Computed values

Compound & Case & Theory & Normal kinetic energy of CuCl at 15.45 fs [eV] & Normal kinetic energy of CuCl at 31.66 fs [eV] & Normal kinetic energy of CuCl at 48.14 fs [eV] & Normal kinetic energy of CuCl at 68.43 fs [eV] & Normal kinetic energy of CuCl at 85.9 fs [eV] & Normal kinetic energy of CuCl at 107.22 fs [eV] \\
\hline
initially adsorbate-free Cu(100) slab with Cl added at an areal density of 7.9 nm⁻² & recoil ejection of CuCl from the surface, single trajectory, E$_{recoil}$ = 6.533 eV, whole-group kick of CuCl (shared ligands counted) outward along the normal, 8 Cu-Cu + 1 Cu-Cl + 3 Cl-Cu anchoring bonds, Cu depth 1.66 Å below the highest atom, 1.01 nm² cell at 0 K & r²SCAN molecular dynamics & 5.79 & 4.61 & 4.03 & 3.61 & 3.25 & 2.80 \\